First-principles data

* alpha-tellurium dioxide (No. 92), substitutional vanadium on the Te site: r2SCAN meta-GGA local moment on the V atom (charge -3, in its PAW sphere) 1.81 μB